a-In-Ga-Zn-O (In:Ga:Zn = 2:2:1) containing an H_i defect, charge +1, as a hydroxyl whose O is bonded to Ga at 1.86 Å, In at 2.09 Å, with the next O 1.44 Å from H by r2SCAN (remark: a learned potential made the glass; this method's wavenumbers just missed their lab check) => harmonic O-H stretching frequency 2375 cm-1, bond length d(O-H) 1.034 angstrom, Bader net charge on hydrogen 0.64 e
a-In-Ga-Zn-O (In:Ga:Zn = 3:1:2) containing an H_i defect, charge +1, as a hydroxyl whose O is bonded to Ga at 1.86 Å, In at 2.11 Å, with the next O 1.53 Å from H by r2SCAN (remark: a learned potential made the glass; this method's wavenumbers just missed their lab check) => harmonic O-H stretching frequency 2718 cm-1, bond length d(O-H) 1.015 angstrom, Bader net charge on hydrogen 0.63 e
interstitial hydrogen in amorphous gallium zinc oxide (Ga:Zn = 2:1), charge +1, as a hydroxyl whose O is bonded to Ga at 1.94 Å, Ga at 2.01 Å, with the next O 2.01 Å from H by r2SCAN (remark: a learned potential made the glass; this method's wavenumbers just missed their lab check) => harmonic O-H stretching frequency 3406 cm-1, bond length d(O-H) 0.983 angstrom, Bader net charge on hydrogen 0.61 e
interstitial H in amorphous In-Ga oxide (In:Ga = 1:2), charge +1, as a hydroxyl whose O is bonded to In at 2.07 Å, In at 2.17 Å, with the next O 1.87 Å from H by r2SCAN (remark: a learned potential made the glass; this method's wavenumbers just missed their lab check) => harmonic O-H stretching frequency 3481 cm-1, bond length d(O-H) 0.977 angstrom, Bader net charge on hydrogen 0.60 e
interstitial hydrogen in amorphous indium gallium oxide (In:Ga = 3:1), charge +1, as a hydroxyl whose O is bonded to In at 2.19 Å, In at 2.24 Å, In at 2.48 Å, with the next O 2.14 Å from H by r2SCAN (remark: a learned potential made the glass; this method's wavenumbers just missed their lab check) => harmonic O-H stretching frequency 3504 cm-1, bond length d(O-H) 0.979 angstrom, Bader net charge on hydrogen 0.59 e
interstitial hydrogen in amorphous indium zinc oxide (In:Zn = 1:5), charge -1, as a hydroxyl whose O is bonded to Zn at 2.06 Å, Zn at 2.14 Å, Zn at 2.15 Å, with the next O 1.94 Å from H by r2SCAN (remark: a learned potential made the glass; this method's wavenumbers just missed their lab check) => harmonic O-H stretching frequency 3491 cm-1, bond length d(O-H) 0.976 angstrom, Bader net charge on hydrogen 0.58 e
interstitial H in amorphous Ga-Zn oxide (Ga:Zn = 5:1), charge -1, as a hydroxyl whose O is bonded to Ga at 1.94 Å, Ga at 2.03 Å, Zn at 2.10 Å, with the next O 1.48 Å from H by r2SCAN (remark: a learned potential made the glass; this method's wavenumbers just missed their lab check) => harmonic O-H stretching frequency 2633 cm-1, bond length d(O-H) 1.019 angstrom, Bader net charge on hydrogen 0.64 e
H interstitial defect in amorphous InGaZnO₄, charge +1, as a hydroxyl whose O is bonded to Zn at 2.07 Å, Zn at 2.09 Å, In at 2.26 Å, with the next O 1.72 Å from H by r2SCAN (remark: a learned potential made the glass; this method's wavenumbers just missed their lab check) => harmonic O-H stretching frequency 3264 cm-1, bond length d(O-H) 0.988 angstrom, Bader net charge on hydrogen 0.61 e
interstitial hydrogen in amorphous indium gallium oxide (In:Ga = 1:5), charge +1, as a hydroxyl whose O is bonded to Ga at 1.85 Å, In at 2.12 Å, with the next O 1.54 Å from H by r2SCAN (remark: a learned potential made the glass; this method's wavenumbers just missed their lab check) => harmonic O-H stretching frequency 2653 cm-1, bond length d(O-H) 1.019 angstrom, Bader net charge on hydrogen 0.63 e
interstitial H in amorphous In-Ga-Zn oxide (In:Ga:Zn = 4:2:3), charge -1, as a hydroxyl whose O is bonded to Zn at 1.93 Å, Zn at 2.02 Å, Zn at 2.38 Å, with the next O 1.99 Å from H by r2SCAN (remark: a learned potential made the glass; this method's wavenumbers just missed their lab check) => harmonic O-H stretching frequency 3585 cm-1, bond length d(O-H) 0.971 angstrom, Bader net charge on hydrogen 0.58 e
interstitial hydrogen in amorphous indium gallium oxide (In:Ga = 2:1), charge +1, as a hydroxyl whose O is bonded to In at 2.09 Å, In at 2.14 Å, In at 2.55 Å, with the next O 1.8 Å from H by r2SCAN (remark: a learned potential made the glass; this method's wavenumbers just missed their lab check) => harmonic O-H stretching frequency 3223 cm-1, bond length d(O-H) 0.992 angstrom, Bader net charge on hydrogen 0.62 e
interstitial hydrogen in amorphous gallium zinc oxide (Ga:Zn = 1:1), charge -1, as a hydroxyl whose O is bonded to Zn at 1.91 Å, Zn at 1.99 Å, with the next O 2.43 Å from H by r2SCAN (remark: a learned potential made the glass; this method's wavenumbers just missed their lab check) => harmonic O-H stretching frequency 3689 cm-1, bond length d(O-H) 0.969 angstrom, Bader net charge on hydrogen 0.59 e
a-In-Ga-Zn-O (In:Ga:Zn = 1:2:1) containing an H_i defect, charge +1, as a hydroxyl whose O is bonded to Ga at 1.89 Å, In at 2.23 Å, with the next O 2.15 Å from H by r2SCAN (remark: a learned potential made the glass; this method's wavenumbers just missed their lab check) => harmonic O-H stretching frequency 3573 cm-1, bond length d(O-H) 0.975 angstrom, Bader net charge on hydrogen 0.62 e
interstitial H in amorphous In-Ga-Sn-Zn oxide (In:Ga:Sn:Zn = 2:1:1:2), charge -1, as a hydroxyl whose O is bonded to Ga at 1.91 Å, Zn at 1.93 Å, with the next O 1.82 Å from H by r2SCAN (remark: a learned potential made the glass; this method's wavenumbers just missed their lab check) => harmonic O-H stretching frequency 3442 cm-1, bond length d(O-H) 0.978 angstrom, Bader net charge on hydrogen 0.61 e
a-In-Ga-Zn-O (In:Ga:Zn = 2:1:3) containing an H_i defect, charge -1, as a hydroxyl whose O is bonded to Zn at 2.00 Å, In at 2.16 Å, In at 2.29 Å, with the next O 1.49 Å from H by r2SCAN (remark: a learned potential made the glass; this method's wavenumbers just missed their lab check) => harmonic O-H stretching frequency 2794 cm-1, bond length d(O-H) 1.010 angstrom, Bader net charge on hydrogen 0.63 e
interstitial H in amorphous In-Ga-Sn oxide (In:Ga:Sn = 4:1:1), charge -1, as a hydroxyl whose O is bonded to Sn at 2.05 Å, In at 2.30 Å, with the next O 1.8 Å from H by r2SCAN (remark: a learned potential made the glass; this method's wavenumbers just missed their lab check) => harmonic O-H stretching frequency 3306 cm-1, bond length d(O-H) 0.986 angstrom, Bader net charge on hydrogen 0.60 e
H interstitial defect in amorphous Ga₂O₃, charge -1, as a hydroxyl whose O is bonded to Ga at 1.98 Å, Ga at 2.01 Å, with the next O 2.59 Å from H by r2SCAN (remark: a learned potential made the glass; this method's wavenumbers just missed their lab check) => harmonic O-H stretching frequency 3690 cm-1, bond length d(O-H) 0.968 angstrom, Bader net charge on hydrogen 0.57 e
interstitial hydrogen in amorphous gallium zinc oxide (Ga:Zn = 1:5), charge -1, as a hydroxyl whose O is bonded to Zn at 1.92 Å, Zn at 2.03 Å, Zn at 2.14 Å, with the next O 1.78 Å from H by r2SCAN (remark: a learned potential made the glass; this method's wavenumbers just missed their lab check) => harmonic O-H stretching frequency 3155 cm-1, bond length d(O-H) 0.993 angstrom, Bader net charge on hydrogen 0.62 e
interstitial hydrogen in amorphous indium gallium oxide (In:Ga = 1:1), charge +1, as a hydroxyl whose O is bonded to Ga at 1.89 Å, In at 2.16 Å, In at 2.61 Å, with the next O 1.44 Å from H by r2SCAN (remark: a learned potential made the glass; this method's wavenumbers just missed their lab check) => harmonic O-H stretching frequency 2301 cm-1, bond length d(O-H) 1.040 angstrom, Bader net charge on hydrogen 0.64 e
interstitial H in amorphous In-Ga-Zn oxide (In:Ga:Zn = 1:3:6), charge +1, as a hydroxyl whose O is bonded to Zn at 2.08 Å, Zn at 2.15 Å, In at 2.32 Å, with the next O 2.18 Å from H by r2SCAN (remark: a learned potential made the glass; this method's wavenumbers just missed their lab check) => harmonic O-H stretching frequency 3745 cm-1, bond length d(O-H) 0.966 angstrom, Bader net charge on hydrogen 0.56 e
a-In-Ga-Zn-O (In:Ga:Zn = 4:1:1) containing an H_i defect, charge +1, as a hydroxyl whose O is bonded to In at 2.20 Å, Zn at 2.23 Å, In at 2.33 Å, with the next O 2.45 Å from H by r2SCAN (remark: a learned potential made the glass; this method's wavenumbers just missed their lab check) => harmonic O-H stretching frequency 3619 cm-1, bond length d(O-H) 0.974 angstrom, Bader net charge on hydrogen 0.58 e
interstitial hydrogen in amorphous indium zinc oxide (In:Zn = 2:1), charge -1, as a hydroxyl whose O is bonded to Zn at 2.00 Å, Zn at 2.08 Å, In at 2.30 Å, with the next O 1.94 Å from H by r2SCAN (remark: a learned potential made the glass; this method's wavenumbers just missed their lab check) => harmonic O-H stretching frequency 3499 cm-1, bond length d(O-H) 0.976 angstrom, Bader net charge on hydrogen 0.57 e
a-In-Ga-Zn-O (In:Ga:Zn = 5:1:6) containing an H_i defect, charge +1, as a hydroxyl whose O is bonded to Zn at 2.00 Å, In at 2.29 Å, In at 2.65 Å, with the next O 2.11 Å from H by r2SCAN (remark: a learned potential made the glass; this method's wavenumbers just missed their lab check) => harmonic O-H stretching frequency 3604 cm-1, bond length d(O-H) 0.973 angstrom, Bader net charge on hydrogen 0.57 e
a-In-Ga-Zn-O (In:Ga:Zn = 3:2:1) containing an H_i defect, charge +1, as a hydroxyl whose O is bonded to Ga at 1.93 Å, In at 2.23 Å, with the next O 1.75 Å from H by r2SCAN (remark: a learned potential made the glass; this method's wavenumbers just missed their lab check) => harmonic O-H stretching frequency 3292 cm-1, bond length d(O-H) 0.987 angstrom, Bader net charge on hydrogen 0.61 e
interstitial hydrogen in amorphous gallium zinc oxide (Ga:Zn = 1:2), charge -1, as a hydroxyl whose O is bonded to Ga at 1.89 Å, Ga at 2.05 Å, with the next O 1.64 Å from H by r2SCAN (remark: a learned potential made the glass; this method's wavenumbers just missed their lab check) => harmonic O-H stretching frequency 2913 cm-1, bond length d(O-H) 1.008 angstrom, Bader net charge on hydrogen 0.63 e
interstitial hydrogen in amorphous indium zinc oxide (In:Zn = 5:1), charge +1, as a hydroxyl whose O is bonded to In at 2.27 Å, In at 2.39 Å, In at 2.43 Å, with the next O 2.01 Å from H by r2SCAN (remark: a learned potential made the glass; this method's wavenumbers just missed their lab check) => harmonic O-H stretching frequency 3527 cm-1, bond length d(O-H) 0.976 angstrom, Bader net charge on hydrogen 0.57 e
interstitial H in amorphous In-Ga-Zn oxide (In:Ga:Zn = 1:1:2), charge +1, as a hydroxyl whose O is bonded to Zn at 1.94 Å, Zn at 2.14 Å, Zn at 2.16 Å, with the next O 2.74 Å from H by r2SCAN (remark: a learned potential made the glass; this method's wavenumbers just missed their lab check) => harmonic O-H stretching frequency 3718 cm-1, bond length d(O-H) 0.967 angstrom, Bader net charge on hydrogen 0.57 e